DFT results

optB86b-vdW predicts that Cl2 Hf1 O1 Zr1 (space group P3m1, no. 156) has an E$_{form}$ of -1.95 eV/atom. r2SCAN+rVV10 gives Cs1 Ga1 H6 Sr1 (space group F-43m, no. 216) a magnetization M of 0.00 μ_B/atom. DFT (r2SCAN) gives CuAlSi2As4 (space group I-4) a m$_{e}$* of 0.38 m0. r2SCAN+rVV10 predicts that Ba2 Cu1 F2 Sb1 (space group R3m, no. 160) has an E$_{form}$ of -2.45 eV/atom. r2SCAN+rVV10 predicts that Hg1 K2 O2 (space group I4/mmm, no. 139) has a highest hole effective mass in any crystal direction of 40.37 m0, an energy separation between the highest and second-highest valence bands at the VBM k-point of 0.00 eV, a minimum CB to CB+1 separation ΔE$_{min}$ around the CBM of 1.97 eV, a minimum splitting between the top two valence bands near the VBM of 0.00 eV, an absolute CBM offset between spin channels of 0.00 eV and an energy separation between the VBM and the opposite-spin valence band edge of 0.00 eV. r2SCAN+rVV10 gives LaCuGeTe3 (space group Cmcm) an average volume per atom of 26.9 Å³ per atom. DFT (r2SCAN) predicts that ordered Mg$_{0.5}$Hg$_{0.5}$Se (space group P-4m2, no. 115) has a clamped-ion permittivity ε$_{∞}$ computed with the r2SCAN functional of 6.72. DFT (PBEsol) gives MgAlSiN3 (space group Cc) a k²_max (thickness-shear mode) of 11.1 %, a maximum e$_{31}$,f of 1.42 C/m2 and a maximum energy harvesting figure of merit e$_{31}$,f²/ε of 19.1 GPa. r2SCAN+rVV10 predicts that Ba1 Ca1 I1 N1 (space group R-3m, no. 166) has a theoretical band gap E$_{g}$ of 1.52 eV. DFT (r2SCAN) predicts that Ba3 Bi4 O12 Rb1 (space group R-3c, no. 167) has a magnetization M of 0.00 μ_B/atom. DFT (r2SCAN) predicts that C1 Os2 Pd1 Re4 (space group P-6m2, no. 187) has a mass per unit volume of 19.35 g/cm^3, an energy relative to competing phases of 76 meV/atom, a cohesive energy E$_{c}$ of 7.27 eV/atom and a N(E$_{F}$) of 0.71 per eV per atom. hybrid DFT (HSE06) predicts that Bi2 O1 Sr4 (space group I4mm, no. 107) has a theoretical minimum direct band gap of 1.60 eV.